Computed values

Task: estimate the CHGNet 0.3.0 (machine-learned potential) result for BaSrCa2Ti4O12 [I4/mmm] (+3% biaxial strain in the (001) plane, other dimensions held).
Answer: energy relative to the unstrained cell 24.18 meV/atom and mean in-plane stress, positive in tension 9.680 GPa

Q: What does RPBE give for orthorhombic ordered W0.5Mo0.5O2 [Cmmm] (+0.75% uniaxial strain along [010]) (remark: doubtful: it includes the strain energy of another functional's geometry)?
A: The energy relative to the unstrained cell is -1.161 meV/atom.

Task: estimate the PET-OMAD-S (machine-learned potential) result for HfTi2V3N6 [C2/m] (+2% uniaxial strain along [001], other dimensions held).
Answer: energy relative to the unstrained cell 5.500 meV/atom and uniaxial stress, positive in tension 9.008 GPa

Q: What does GGA-PBEsol give for trigonal ordered Mg0.5Zn0.5Se [P3m1] (+2.25% uniaxial strain along [0001])?
A: The energy relative to the unstrained cell is 2.786 meV/atom and the uniaxial stress, positive in tension is 1.709 GPa.

Task: estimate the PET-OMAD-S (machine-learned potential) result for monoclinic MgCd7Se3Te5 [Cm] (+0.5% uniaxial strain along [010]).
Answer: energy relative to the unstrained cell 0.095 meV/atom and uniaxial stress, positive in tension 0.188 GPa

Task: estimate the GGA-PBE result for K2PtC2 [P-3m1] (+2% biaxial strain in the (0001) plane, other dimensions held).
Answer: energy relative to the unstrained cell 1.590 meV/atom and mean in-plane stress, positive in tension 1.003 GPa

Q: What does GGA-PBEsol give for GaAlNP [P3m1] (-1% uniaxial strain along [11-20])?
A: The energy relative to the unstrained cell is 0.672 meV/atom and the uniaxial stress, positive in tension is -1.250 GPa.

Task: estimate the PET-OMat-S (machine-learned potential) result for B31 nickel monosilicide (+1.6% biaxial strain in the (001) plane) (remark: doubtful: it relaxed to a cell whose proportions differ from the given one's by over 8%).
Answer: energy relative to the unstrained cell 4.417 meV/atom and mean in-plane stress, positive in tension 3.576 GPa

Q: What does PET-OMAD-S (machine-learned potential) give for cubic BeLa3PS4 [P-43m] (+3.6% biaxial strain in the (111) plane)?
A: The energy relative to the unstrained cell is 17.47 meV/atom and the mean in-plane stress, positive in tension is 3.066 GPa.

Q: What does r²SCAN give for trigonal CdHgSTe [P3m1] (+0.8% biaxial strain in the (0001) plane)?
A: The energy relative to the unstrained cell is 0.772 meV/atom and the mean in-plane stress, positive in tension is 0.589 GPa.

Task: estimate the DFT-LDA result for monoclinic niobium tetrabromide (NbBr4) [C2/m] (+4.5% biaxial strain in the (100) plane, other dimensions held).
Answer: energy relative to the unstrained cell 20.88 meV/atom and mean in-plane stress, positive in tension 2.466 GPa

Task: estimate the MACE-MPA-0 (machine-learned potential) result for NaYBi [I4/mmm] (-4.5% biaxial strain in the (001) plane).
Answer: energy relative to the unstrained cell 40.35 meV/atom and mean in-plane stress, positive in tension -5.432 GPa

Task: estimate the PET-MAD-S 1.6 (machine-learned potential) result for monoclinic HfMo2N3 [C2/m] (+1.6% biaxial strain in the (010) plane).
Answer: energy relative to the unstrained cell 9.348 meV/atom and mean in-plane stress, positive in tension 8.743 GPa

Task: estimate the r²SCAN result for HfZr2TiO8 [Cm] (+0.75% biaxial strain in the (010) plane).
Answer: energy relative to the unstrained cell 1.432 meV/atom and mean in-plane stress, positive in tension 2.473 GPa

Q: What does WC give for HgZnS2 [P63mc] (+2.4% uniaxial strain along [11-20], other dimensions held)?
A: The energy relative to the unstrained cell is 3.243 meV/atom and the uniaxial stress, positive in tension is 1.906 GPa.

Q: What does GGA-PBEsol give for hexagonal TiOsP [P-62m] (-2% biaxial strain in the (10-10) plane)?
A: The energy relative to the unstrained cell is 16.72 meV/atom and the mean in-plane stress, positive in tension is -9.745 GPa.

Task: estimate the GFN1-xTB (tight binding) result for trigonal ordered Si0.5Ge0.5 [P-3m1] (+2.4% biaxial strain in the (11-20) plane).
Answer: energy relative to the unstrained cell 12.16 meV/atom and mean in-plane stress, positive in tension 3.420 GPa

Task: estimate the PBEsol+D3(BJ) result for Ge2N2O [Imm2] (-3% uniaxial strain along [010]).
Answer: energy relative to the unstrained cell 5.415 meV/atom and uniaxial stress, positive in tension -3.991 GPa

Task: estimate the SevenNet-l3i5+D3(BJ) (machine-learned potential) result for tetragonal Sr2HfTiO6 [I4/m] (-1.5% biaxial strain in the (001) plane).
Answer: energy relative to the unstrained cell 5.389 meV/atom and mean in-plane stress, positive in tension -4.496 GPa

Q: What does SevenNet-l3i5 (machine-learned potential) give for triclinic Al2SnO5 [P-1] (+1.6% biaxial strain in the (001) plane, other dimensions held)?
A: The energy relative to the unstrained cell is 4.961 meV/atom and the mean in-plane stress, positive in tension is 4.379 GPa.

Q: What does GGA-PBE give for Zn2SeS [P-4m2] (-1% biaxial strain in the (001) plane)?
A: The energy relative to the unstrained cell is 0.912 meV/atom and the mean in-plane stress, positive in tension is -0.773 GPa.

Task: estimate the r²SCAN result for anti-K2NiF4-type Ba4Sb2O (+1.5% uniaxial strain along [110]).
Answer: energy relative to the unstrained cell 1.413 meV/atom and uniaxial stress, positive in tension 0.889 GPa

Q: What does GGA-PBEsol give for NaSr2SiI [P4mm] (+2% uniaxial strain along [001], other dimensions held)?
A: The energy relative to the unstrained cell is 1.072 meV/atom and the uniaxial stress, positive in tension is 0.464 GPa.

Task: estimate the GGA-PBE result for LiNbO3-type magnesium metasilicate (+1.5% uniaxial strain along [0001]).
Answer: energy relative to the unstrained cell 1.805 meV/atom and uniaxial stress, positive in tension 4.857 GPa